Computed values

Ge2N2O (space group Imm2) was studied in HSE06, where its calculated band gap equals 3.84 eV. The (100) surface of Ni2GeSi (space group P21) (9.1 Å film) was studied in PBE, where its density of states within about 0.2 eV of the Fermi level equals 0.355 states/eV per atom. Within PBE+D3(BJ), Sb substituting for Se (SbSe) in Mo2S3Se (space group Pmm2) (1 in 4) is found to have a lattice constant a of 3.179 Å, a lattice constant b of 12.42 Å, a lattice constant c of 5.502 Å, a mean distance from the doped site to its 3 nearest neighbours of 2.764 Å and a change in volume per atom of 1.206 %. In2CO (space group R3m) was studied in PBE, where its density of states within about 0.4 eV of the Fermi level equals 0.187 states/eV per atom. Cd substituting for Mg (CdMg) in Li2Mg (space group Cmcm) (1 in 12) was studied in PBEsol, where its density of states within about 0.4 eV of the Fermi level equals 0.479 states/eV per atom. Within PET-OMat-S (machine-learned potential), FeMoGe2 (space group P2_1) is found to have a shear modulus (Hill average) of 73.44 GPa and a Young's modulus (Hill average) of 188.8 GPa. Vanadium substituting for W (next to 3 S and 3 Se) in Nb2W2S5Se3 (space group P3m1) (25% V) was studied in LDA, where its density of states within about 0.4 eV of the Fermi level equals 0.452 states/eV per atom, its spin polarisation near the Fermi level equals -2.70 %, its net spin moment of the cell equals 0.611 μB and its largest spin moment on one atom equals 0.546 μB. In2GaP2As (space group Imm2) was studied in PBE, where its lattice constant a equals 4.164 Å, its lattice constant b equals 12.44 Å, its lattice constant c equals 5.895 Å, its density equals 4.743 g/cm³, its mean distance to the nearest neighbour equals 2.471 Å and its shortest distance between two atoms equals 2.389 Å. the (11-20) Si2CGe surface (space group P3m1) (8.5 Å film) was studied in PBEsol, where its work function equals 4.37 eV. Si substituting for C (SiC) (site 2 of 2) in Nb4C3 (space group R-3m) (1 in 12) was studied in r2SCAN, where its density of states within about 0.4 eV of the Fermi level equals 0.357 states/eV per atom. Within MACE-MPA-0 (machine-learned potential), the neutral Te vacancy (VTe) in a sheet of GaTe (under +2.4% of biaxial strain in its plane, 36-atom cell, Te-rich) is found to have a defect formation energy of 2.38 eV. Within LDA, S substituting for Br (SBr) in Ti2N2ClBr (space group Pmm2) (1 in 4) (remark: doubtful: it includes the strain energy of another functional's geometry) is found to have a substitution energy of 2.29 eV.